First-principles data

With r²SCAN, we obtain for Ca8Pd2Au3 [Cmmm] a states at the Fermi level of 0.54 per eV per atom.
Calculations on Zr2TiN2 [C2/m, No. 12] with r²SCAN yield a states at the Fermi level of 0.35 per eV per atom.
With r²SCAN, we obtain for Y3Mg3CuAuGa [P-6, No. 174] a states at the Fermi level of 0.61 per eV per atom.
Calculations on ScTiAg [Cmcm, No. 63] with r²SCAN yield a states at the Fermi level of 0.80 per eV per atom.
With r2SCAN+rVV10, we obtain for Ag7SbTe6 [R3, No. 146] a states at the Fermi level of 0.52 per eV per atom.
Calculations on Zr2FeNiIr2Al2 [P-4m2, No. 115] with r²SCAN yield a states at the Fermi level of 0.41 per eV per atom.
With r²SCAN, we obtain for ScRu3Ga2 [P-3m1, No. 164] a states at the Fermi level of 0.69 per eV per atom.
With r²SCAN, we obtain for ZrAu2Al2 [P4/nmm, No. 129] a states at the Fermi level of 0.37 per eV per atom.